Simulation summary

CN in Pnnm, at 8 gigapascals by HSE06 → computed smallest direct gap 6.228 eV, hole mass (harmonic mean over directions) 0.623 m_e
MgCdTe2 in Amm2 by r2SCAN+D3(BJ) → computed smallest direct gap 1.851 eV